Calculations on Sr₃SbI₃ (space group I4₁32, #214) with r²SCAN yield a magnetization M of 0.00 μ_B/atom.
With r2SCAN+U, we obtain for Cu₂Ni₃Mo₂O₁₀ (space group R3̄m, #166) a magnetization M of 0.00 μ_B/atom.
Calculations on Na2ZrO3 (space group C2/m) with r²SCAN yield a magnetization M of 0.00 μ_B/atom.
With r2SCAN+rVV10, we obtain for Mn(NO3)2 (space group Pa-3) a magnetization M of 0.00 μ_B/atom.
With r²SCAN, we obtain for Ti₉Si₁₂Se₂S (space group Pmmn, #59) a magnetization M of 0.00 μ_B/atom.
Calculations on Ba2ThTe4 (space group I-42d) with r2SCAN+rVV10 yield a magnetization M of 0.00 μ_B/atom.
Calculations on LiGeO₂F (space group Pnma, #62) with r2SCAN+rVV10 yield a magnetization M of 0.00 μ_B/atom.
Calculations on ordered BeTe₀.₅Se₀.₅ (space group Pna2₁, #33) with HSE06 yield a magnetization M of 0.00 μ_B/atom.
Calculations on La3YTi2O10 (space group Pm) with r²SCAN yield a magnetization M of 0.00 μ_B/atom.
Calculations on LiPtZn₂ (space group Fm3̄m, #225) with r2SCAN+rVV10 yield a magnetization M of 0.00 μ_B/atom.
With optB86b-vdW, we obtain for Re₂Ga₃ (space group I4/mmm, #139) a magnetization M of 0.00 μ_B/atom.
With r²SCAN, we obtain for TiCoB₃ (space group Cmcm, #63) a magnetization M of 0.00 μ_B/atom.
With r²SCAN, we obtain for ordered Hf₀.₇₅Zr₂.₂₅O (space group R32, #155) a magnetization M of 0.00 μ_B/atom.
Calculations on NaCu3S2 (space group I-42d) with r²SCAN yield a magnetization M of 0.00 μ_B/atom.
With r²SCAN, we obtain for Sc9Co4Ga2Si (space group P4/mmm) (remark: the magnetic order is undecided) a magnetization M of 0.00 μ_B/atom.
Calculations on MgBeAl₂Si₂N₆ (space group Cm, #8) with r²SCAN yield a magnetization M of 0.00 μ_B/atom.